Calculated properties

## Ti2Ni2CuAl5 in P4/mbm, no. 127, (100) facet, film thickness 8.7 Å
HSE12 results
remark: doubtful
work function φ: 4.49 eV

## Cr5B2P in Fmmm, no. 69, Sb(Cr) (9-fold site), 1 out of 20
r²SCAN results
substitution energy: 5.02 eV

## CaInVF6 in P312, no. 149, neutral O(i), 27-atom host supercell
HSE06 results
remark: doubtful: the run may have ended in a false, metastable or unconverged electronic or spin state
calculated largest eigenvalue gap in the neighborhood of the Fermi level: 1.868 eV
calculated ε(lowest unoccupied) − ε(highest occupied): 0.000 eV
maximum spin magnetic moment on a single atom: 1.292 Bohr magnetons

## Mg4Co in C2/c, no. 15
HSE06 results
magnetization M: 0.28 μ_B/atom

## Al3B2As5 in Cm, no. 8, neutral Va(As) (next to 1 B), 30-atom host supercell
PBEsol results
total magnetic moment per cell: 0.998 Bohr magnetons
maximum spin magnetic moment on a single atom: 0.131 Bohr magnetons

## W5RuIr4 in P4/mmm, no. 123
PET-OMat-S (machine-learned potential) results
frequency of the lowest Γ-point optical mode (negative values denote imaginary frequencies): 51.36 cm-1

## K2MnHgCl6 in P-1, no. 2, (110) facet, film thickness 14.4 Å
r²SCAN results
remark: not the ground state
magnetization M: 0.50 μ_B/atom

## Ta3WS6Se2 in Imm2, no. 44, neutral Va(Se), 24 atoms per supercell, pure elements as reference
r2SCAN+rVV10+SOC results
remark: doubtful: it includes the strain energy of another functional's geometry
E_form: 2.27 eV

## Nb2Cu3Al in P63/mmc, no. 194, Zr(Nb), 1 out of 12
HSE06 results
substitution energy: -0.43 eV

## ordered ReS1.5Te0.5 in P-1, no. 2, I(S) (site 2 of 3), 1 out of 18
r2SCAN+D3(BJ) results
lattice parameter a: 6.507 Å
unit cell dimension b: 6.642 Å
length of lattice vector c: 6.880 Å
⟨dNN⟩ (dopant site, 3-fold coordination): 2.763 Å
volume change per atom: 2.204 %

## Hf4ZrS2Se8 in P3m1, Ta substituting for Hf (site 4 of 4), 1 in 12
r2SCAN0 results
remark: doubtful
calculated largest eigenvalue gap in the neighborhood of the Fermi level: 0.502 eV
total magnetic moment per cell: 0.500 Bohr magnetons
maximum spin magnetic moment on a single atom: 0.251 Bohr magnetons

## B6P5As in Cm, no. 8, Se(P) (site 2 of 5), 1 out of 10
PBEsol results
substitution energy: 2.19 eV

## MgGa2Al2 in I4/mmm, no. 139, (100) facet, film thickness 10.3 Å
HISS results
calculated band gap: 0.00 eV

## Mg12CSe11 in P1, no. 1, closely spaced dopants
r²SCAN results
total magnetic moment per cell: 4 Bohr magnetons
maximum spin magnetic moment on a single atom: 1.258 Bohr magnetons

## SrGaBi in Pnma, no. 62
vdW-DF3-opt1 results
density of states within about 0.4 eV of the Fermi energy: 0.201 states/eV per atom

## IrZn8, slab model of the (100) surface, t_film ≈ 8 Å, surface ∥ parent {110}_cubic, outermost Zn → Ag
PBEsol results
mean nearest-neighbour (NN) spacing: 2.598 Å
geometric thickness (center to center of the outermost atoms): 6.963 Å
dNN between a substituted site and the rest of the film: 2.606 Å

## Ni2In3 in P-3m1, no. 164, Sc(Ni), 16.7% Sc-doped
BEEF-vdW results
density of states within about 0.4 eV of the Fermi energy: 0.458 states/eV per atom

## Mn2Co5Ni in Cmmm, no. 65
MS1 results
density of states within about 0.4 eV of the Fermi energy: 0.932 states/eV per atom
electron spin polarization in an energy window around EF: -3.53 %
maximum spin magnetic moment on a single atom: 2.983 Bohr magnetons

## CaRh3Ge2 in P6/mmm, no. 191
HSEsol results
Voigt–Reuss–Hill shear modulus: 89.38 GPa
VRH Young's modulus: 226.9 GPa
elastic constant C11: 250.7 GPa
elastic constant C12: 79.42 GPa
elastic constant C13: 125.1 GPa
elastic constant C33: 358.9 GPa

## W4Pt4AgAu3 in I4mm
PBEsol results
formation energy from the elements: -0.14 eV/atom

## RhPdZnGa in F-43m, (110) surface, 12.7 Å film
PET-MAD-S 1.6 (machine-learned potential) results
specific surface energy: 1.43 J/m²

## τ-MnAl in P4/mmm, Nb substituting for Al, 12.5% Nb
HSE06 results
density of states within about 0.4 eV of the Fermi energy: 0.292 states/eV per atom
electron spin polarization in an energy window around EF: -25.56 %
total magnetic moment per cell: 28.29 Bohr magnetons
maximum spin magnetic moment on a single atom: 3.965 Bohr magnetons

## SrBiCuS2Te in Cmcm, no. 63
r²SCAN results
cell volume per atom: 26.7 A^3/atom

## URhSn in P-62m, no. 189, neutral Sn(U), 27 atoms per supercell, pure elements as reference
PBEsol+D3(BJ)-ATM results
remark: doubtful: it includes the strain energy of another functional's geometry
E_form: -0.03 eV

## ZnVO3 in P-1
PBEsol results
remark: doubtful: the gap is so narrow that the bands may be inverted
direction-averaged hole mass mh (harmonic mean): 5.528 m_0

## In2TeMoO8 in Cmmm
r²SCAN results
formation energy from the elements: -1.67 eV/atom

## CsThS2F in P21/m, (100) surface, 7.9 Å film
r²SCAN results
specific surface energy: 0.46 J/m²

## Hf4Zr3C2N5 in P1, no. 1, neutral Va(Hf) (site 1 of 4), 42-atom host supercell
r²SCAN results
avg. 1NN radial relaxation around the defect (+ outward, − inward): 0.111 Å
displacement d_max of the most displaced host atom: 0.115 Å

## Na3AlAs2 in Ibam, no. 72, Se(As), 1 out of 16
r2SCAN+rVV10 results
remark: doubtful: the moment doesn't fit the electron count, so bands are partly filled on this k-mesh
calculated largest eigenvalue gap in the neighborhood of the Fermi level: 1.221 eV
calculated ε(lowest unoccupied) − ε(highest occupied): 0.000 eV

## ZnAl2Te4 (zinc aluminum telluride) in P-42m, no. 111, Ga(Al), 1 out of 8
HSE06 results
calculated largest eigenvalue gap in the neighborhood of the Fermi level: 2.022 eV
calculated ε(lowest unoccupied) − ε(highest occupied): 2.022 eV

## β-Ge3N4 in P63/m, Ru substituting for Ge, 1 in 12
HSE06 results
calculated largest eigenvalue gap in the neighborhood of the Fermi level: 2.108 eV
calculated ε(lowest unoccupied) − ε(highest occupied): 2.108 eV

## B20 nickel monosilicide
LDA results
remark: doubtful: it includes the strain energy of another functional's geometry
formation energy from the elements: -0.43 eV/atom
lab value: NiSi (Pnma): formation enthalpy -85.3 kJ/mol (298 K)